wurtzite beryllium oxide (space group P6$_3$mc), interstitial F (F$_{i}$), defect charge of -1 by r²SCAN → distance from F to Be (the 3 nearest Be) 1.58 Å, stretching force constant between F and Be (the 3 nearest Be) 6.2 eV/Å², distance from F to O (the 3 nearest O) 2.09 Å, stretching force constant between F and O (the 3 nearest O) 13.1 eV/Å², distance from F to O (the 4th to 6th nearest O) 2.12 Å, stretching force constant between F and O (the 4th to 6th nearest O) 11.5 eV/Å²
clean Ag(111), ordered monolayer of the carboxylic acid C9H18O2 (R-COOH → RCOO* + ½ H2, R = octyl), grafting density 5.56 molecules/nm², 2 per simulation cell by optB88-vdW on rev-vdW-DF2 geometries (remark: not checked against measurements; noisy by about 0.05 eV) → work function of the uncoated surface 4.79 eV
crystalline CoCl$_2$ (space group R-3m), etch reaction CoCl2(s) + 2 CH4(g) → Co(CH3)2(g) + 2 HCl(g) by r2SCAN+rVV10 → overall reaction energy per atom removed 6.31 eV
the aqueous equilibrium [Cu(H2O)4]⁺ + C5H8NO2⁻ ⇌ [Cu(C5H8NO2)(H2O)] + 3 H2O, ligand, in any protonation state: L-prolinate by PBE0-D3(BJ)/SMD//B3LYP-D4 with no outer waters (remark: the same calculation in ωB97M-V/SMD missed its lab check; the method's mean absolute error on like measurements is 8.8 log units) → log10 of the binding constant at 25 °C 11.9
alpha-quartz SiO2 (space group P3221), interstitial P by HSE06 (remark: this charge state isn't settled) → distance from the P atom to its nearest neighbour, O (charge +3) 1.52 Å, distance from the P atom to its nearest neighbour, O (charge +2) 1.56 Å, distance from the P atom to its nearest neighbour, O (charge +1) 1.60 Å, distance from the P atom to its nearest neighbour, O (charge 0) 1.65 Å, distance from the P atom to its nearest neighbour, O (charge -1) 1.65 Å, distance from the P atom to its nearest neighbour, Si (charge -3) 2.29 Å
CCHCHCHC* → CHCHCHC* + C* on the Si/Ti-terminated C54-TiSi$_2$(131) surface (a < b < c) by rev-vdW-DF2 (remark: this method missed its lab check) → activation barrier from the adsorbed reactant 1.74 eV
delta-titanium nitride, O at the N position (O$_{N}$) by PBEsol (remark: not checked against measurements) → change in formation energy at a hydrostatic volume change of -1.5% 23 meV, change in formation energy at a hydrostatic volume change of +1.5% -24 meV, change in formation energy at -2% biaxial strain in the (001) plane 44 meV, change in formation energy at +2% biaxial strain in the (001) plane -60 meV, change in formation energy at -1% strain under uniaxial stress along [100] 10 meV, change in formation energy at +1% strain under uniaxial stress along [100] -11 meV
the reaction Al(CH3CH(CH2)CH3)(EtCp)* → Al(CH3CH(CH2)CH3)* + (EtCp)* on Al/Co-terminated CoAl(110) by harmonic transition-state theory on r2SCAN+rVV10//rev-vdW-DF2 (remark: the same calculation in rev-vdW-DF2 missed its lab check on barriers; the energy of spin polarization is rev-vdW-DF2's; the slab's lower magnetic state isn't used) → log10 of the backward rate constant in s⁻¹ (300 °C, per site at unit coverages) 8.8
monoclinic hafnia, defect pair of F at the O position and interstitial H (F$_{O}$–H$_{i}$), 3-coordinate O site, mean O–Hf bond length 2.08 Å, spin-only moments 1 μB (charge +1) and 0 μB (charge 0), charge +1 in a higher-lying local minimum by DD-r2SCAN + one-dimensional multiphonon theory with HSE06 coupling (remark: one charge is never the lowest (negative U); one vibration describes it poorly; other routes probably dominate; depends on where the coupling is taken; such values missed their lab check badly, and real capture can be far faster) → direct multiphonon capture cross-section at 300 K (electron capture at charge +1) 3.3e-17 cm²
SiMe3(OH) adsorbed on hydroxylated monoclinic ZrO2(-111), with 4.5 bridging OH per nm², coverage 0.75 per nm², reacted: split into SiC3H9O (on Zr) and H (on O), 1 O-H bond opened by r2SCAN+rVV10 (remark: not checked against measurements; other products may be lower) → reactive adsorption energy from the gas (negative if exothermic) -1.70 eV
Pt on Mo's site in free-standing monolayer 2H-MoSe2 by rev-vdW-DF2 (remark: such values missed their lab check) → transition level above valence band (+2/+1) -0.65 eV, transition level below conduction band (+2/+1) 2.14 eV, transition level relative to the vacuum level (+2/+1) -6.18 eV, transition level above valence band (+1/0) 0.24 eV, transition level below conduction band (+1/0) 1.25 eV, transition level relative to the vacuum level (+1/0) -5.29 eV
TaGa3 (space group I4/mmm), r2SCAN structure by LAK + Boltzmann transport with a constant mean free path (remark: the same calculation in r2SCAN missed its lab check; the mean Hall coefficient's sign depends on the scattering that is assumed) → ordinary weak-field Hall coefficient at 295 K (negative if electron-like) (field along a) -13.3 ×10⁻¹⁰ m³/C, ordinary weak-field Hall coefficient at 295 K (negative if electron-like) (field along c) 25.1 ×10⁻¹⁰ m³/C, ordinary weak-field Hall coefficient at 295 K (negative if electron-like) (averaged over directions) -0.472 ×10⁻¹⁰ m³/C
second intermediate in the aqueous cleavage of the Si-Si bond of Si(SiH3)F2-SiH3 (a cluster model of silicon) by F⁻, 3 further explicit waters, etchant at 1 mol/L, associative path; at this point: with the bond broken and a new group on the center by B3LYP-D4/C-PCM → Si-Si distance (bond to the leaving group) 3.818 Å
Nb3Be2 (space group P4/mbm), r2SCAN structure by r2SCAN with spin–orbit coupling → mean Fermi velocity 3.78 ×10⁵ m/s
zincite (zinc oxide), Mn at the Zn position (Mn$_{Zn}$), total magnetization (μB): 3 for q = +2, 4 for q = +1 by HISS (remark: such values missed their lab check) → vertical emission energy if radiative (electron capture at charge +2) 1.80 eV, vertical photoionization energy (hole release from charge +2) 1.66 eV
hexagonal gallium nitride, Sb at the N position (Sb$_{N}$), charge +2, spin 1, about C1 symmetry, nucleus: Sb with 4 Ga at 2.44 to 2.55 Å, part of the defect and with the most spin by DD-PBE0 on HSE06 geometries (remark: the ground state is unsure) → quadrupole coupling eQVzz/h of ¹²¹Sb 720 MHz, net spin on the atom (in its Voronoi cell) 0.801 electrons
the third transition state in the aqueous cleavage of the Sn-O bond of Sn(OH)3-OSn(OH)2CH3 (a cluster model of a tin-oxo resist) by HF, 3 further explicit waters, etchant at 1 mol/L, a path on which the metal first binds the new group; at this point: Sn-O breaks by B3LYP-D4/C-PCM → Sn-O distance (bond to the leaving group) 3.238 Å, magnitude of the imaginary frequency 102 cm-1
amorphous In-Ga-Zn oxide (In:Ga:Zn = 1:3:2), O atom (bonded to 1 In and 2 Zn; 1.62 Å from the defect) at interstitial H (charge +1; as a hydroxyl; nearest metals Zn at 2.4 Å, Ga at 2.4 Å, In at 2.7 Å, Zn at 3.1 Å and In at 3.1 Å) by r²SCAN (remark: not checked against measurements; a learned potential made the glass; without the cell's charged background, about 0.2 eV higher per unit of positive charge; with the core hole its sign may differ) → initial-state O 1s binding-energy shift (relative to its element's mean in the defect-free film) 0.43 eV, initial-state O 1s binding-energy shift (relative to the same atom without the defect) 0.80 eV
SiH2F2 adsorbed on Si-terminated IrSi(011) (axes b < a < c) by optB88-vdW//rev-vdW-DF2 (remark: the same calculation in rev-vdW-DF2 missed its lab check; some starts fell apart, so it may be short-lived) → adsorption energy (negative if bound) -0.33 eV, formation energy (against HF(g), SiH4(g) and H2(g)) -2.91 eV
clean W(110), tetrakis(tert-butoxo)hafnium adsorbed on a full inhibitor layer of bis(dimethylamino)dimethylsilane (bound by SiMe2(NMe2)2 → SiC4H12N* + C2H6N*; 1.3 per nm²), less one molecule per cell,, 10 Pa gas pressure, 1.48 nm² cell by transition-state theory on r2SCAN+rVV10 (remark: not checked against measurements; crowded by its periodic images; with estimated vibrations) → log10 of the equilibrium fractional coverage by the intact molecule, ignoring reactions (250 °C) -7.4
F/a-Al$_2$O$_3$ at 7.2 F atoms nm⁻², surface Al atom (bonded to 4 O; 2.7 Å below the surface's top heavy atom) by HSE06 ΔSCF on r2SCAN+rVV10 geometries (remark: its lab check passed, but had no case like this; one small patch, and a learned potential made the glass; the surface is metastable, as it has a lower form) → core-level Al 2p3/2 binding-energy shift (relative to the substrate's own line) 0.34 eV
CH$_2$OH(a) → CH$_2$(a) + OH(a) on the (110) face of CsCl-prototype RuSi terminated by both Ru and Si by r2SCAN+rVV10//rev-vdW-DF2 (remark: not checked against measurements) → reaction energy (each species adsorbed separately) -0.52 eV
cyclo-CCCCH(O)CHCH adsorbed on Mo(321) by rev-vdW-DF2 (remark: this method missed its lab check) → formation energy (against H2O(g), CH4(g) and H2(g)) 4.98 eV
Cu (space group Fm-3m), step along [010] on the (100) surface, unreconstructed, one layer high, from the vicinal (501) surface with terraces 8.9 Å wide, mean over the Cu atoms with 8 neighbours within 3.03 Å by PBEsol → outward displacement from the bulk site (normal to the vicinal surface) -0.06 Å, mean change in its bond lengths from the bulk -1.1 %, centre of its occupied d states (relative to the Fermi level) -2.46 eV